Calculated properties

At the PBE0 level, rubidium beryllium phosphate (Pna2<sub>1</sub>) shows a V/N of 13.4 A^3/atom.
At the r2SCAN+rVV10 level, the radium gold tin telluride RaAu<sub>2</sub>SnTe<sub>4</sub> (I222) shows a heat of formation of -0.60 eV/atom.
According to r2SCAN+D4, trichloroisocyanuric acid (C2/c) has a calculated density of 2.05 g/cm3 and an energy above the convex hull of competing phases of 307 meV atom⁻¹.
At the r²SCAN level, the scandium aluminum nitride ScAlN<sub>2</sub> (R-3m) shows a calculated density of 4.23 g/cm3 and an energy above the convex hull of competing phases of 182 meV atom⁻¹.
According to r2SCAN+rVV10, LaTeCl (P4/nmm) has a V/N of 28.4 A^3/atom.
At the r2SCAN+rVV10 level, cesium strontium bromide (Cmcm) shows a heat of formation of -2.29 eV/atom.
According to r2SCANh, the sodium magnesium palladium hydride Na<sub>2</sub>MgPdH<sub>4</sub> (P4/mmm) has a computed E<sub>g</sub> (direct) of 1.24 eV, a calculated density of 3.00 g/cm3 and an energy above the convex hull of competing phases of 79 meV atom⁻¹.
At the r²SCAN level, the iridium platinum boride Ir<sub>6</sub>PtB<sub>3</sub> (R3m) shows a heat of formation of -0.16 eV/atom.
At the PBEsol level, the tungsten nickel phosphide WNiP (P-62m) (compare: mixture) shows a V<sub>PBEsol</sub> of 12.06 A^3/atom and a PBEsol formation enthalpy ΔH<sub>f</sub> at 0 K of -0.458 eV/atom.
According to PBEsol+DMFT at 600 K with a fixed double counting, the iron nitride Fe<sub>8</sub>N (I4/mmm) (double counting: fixed, kelvin: 600) has a DMFT magnetic-ion character of the band-edge states (lesser of the two edge values, 0 if there is no gap or a broad band defines it) of 0.0 % and a site-averaged persistent magnetic moment μ_Fe in DMFT of 1.8 μB.
According to r²SCAN, TlPdSb2O8 (P-1) has a V/N of 12.2 A^3/atom.
At the PBEsol+DMFT at 600 K, paramagnetic level, the magnesium manganese oxide Mg<sub>5</sub>Mn<sub>2</sub>O<sub>8</sub> (Immm) (double counting: following, kelvin: 600) shows a largest long-lived local moment along one axis in paramagnetic DMFT of 4.8 μB and a largest instantaneous local magnetic moment along one axis from DMFT of 4.82 μB.
At the r²SCAN level, Sm5CuBi3 (P-62m) (remark: 4f moments left out) shows a total magnetic moment per atom of 0.00 μB per atom.
According to r²SCAN, the uranium rhenium silicide URe<sub>2</sub>Si<sub>2</sub> (I4/mmm) has a V/N of 17.0 A^3/atom.
At the r²SCAN level, the uranium technetium carbide UTc<sub>2</sub>C<sub>2</sub> (P-3m1) (remark: the magnetic order is undecided) shows a total magnetic moment per atom of 0.32 μB per atom.
At the r²SCAN level, SrNi<sub>5</sub>Ge<sub>2</sub>Si (Cmcm) shows a total magnetic moment per atom of 0.00 μB per atom.
At the a study of an altermagnet's splitting in HSE06 (with r2SCAN's k-mesh correction) level, PbCu<sub>2</sub>Mn<sub>2</sub>Fe<sub>2</sub>S<sub>7</sub> (C2) (remark: from a coarse k-mesh) shows a HSE06-calculated average altermagnetic (AM) splitting of opposite-spin bands of 0.042 eV.
According to r²SCAN, lithium aluminum oxide (C2/m) has a heat of formation of -2.90 eV/atom. Measurements on LiAlO2 (phase not stated) find a formation enthalpy of -1188.7 kJ/mol, or -3.0799 eV/atom (298 K).
At the r²SCAN level, aluminum antimonide shows a heat of formation of -0.27 eV/atom. As measured, it has a formation enthalpy of -50.2 kJ/mol, or -0.26 eV/atom.
According to r²SCAN, RbNbTeO6 (Imma) has a V/N of 15.2 A^3/atom.
According to HSE06, La2Ag2O2Br5 (C2/m) has a computed E<sub>g</sub> (direct) of 1.92 eV.
At the r2SCAN+rVV10 level, NaNiF4 (P21/c) (remark: the magnetic order is undecided) shows a largest local moment of 0.90 μB.
According to r²SCAN, the rubidium nickel selenide Rb<sub>2</sub>Ni<sub>3</sub>Se<sub>4</sub> (Fddd) has a V/N of 24.9 A^3/atom.
According to r²SCAN, the Co-Cu-In compound CoCu<sub>3</sub>In<sub>2</sub> (P6<sub>3</sub>/mmc) has a total magnetic moment per atom of 0.00 μB per atom.